Calculations on orthorhombic NbWCN (Amm2, No. 38) with r2SCAN yield an electron-phonon coupling constant λ of 0.098 and an electronic mean free path at T = 300 K of 32.64 nm.
Calculations on orthorhombic PdRh2 (Immm, No. 71) with r2SCAN yield an electron-phonon coupling constant λ of 0.488 and an electronic mean free path at T = 300 K of 4.241 nm.
Calculations on orthorhombic CaLa2AgAl3Ge2 (Amm2, No. 38) with r2SCAN yield an electron-phonon coupling constant λ of 1.161 and an electronic mean free path at T = 300 K of 2.208 nm.
With PBEsol, we obtain for NbNiGe (F-43m) (remark: doubtful: two programs disagree under PBEsol) an electron-phonon coupling constant λ of 1.215.